First-principles data

## tetragonal YCuIn$_5$ (space group P4/mmm), neutral Y vacancy defect, 28-atom cell
DFT (PBEsol) results
average DOS within approximately ±0.4 eV of the Fermi level: 0.461 states/eV per atom

## tetragonal SrRu$_2$Ge$_2$(100) surface (space group I4/mmm), 6.4 Å film
TASK results
work function: 3.5 eV

## tetragonal MnFe$_2$MgN (space group P4/mmm)
PET-OMat-S (machine-learned potential) results
elastic stiffness c44: 57.35 GPa
Poisson's ratio (Hill): 0.085
aggregate compressional wave velocity V$_P$: 4.832 km s⁻¹
isotropic aggregate V$_S$: 3.254 km s⁻¹
Debye temperature (elastic): 473.1 K

## Ti10CuSb5 (space group C2), neutral Cu-on-Ti antisite (6-fold site), 32-atom cell, from the pure elements
DFT (PBEsol) results
E$_f$: 1.4 eV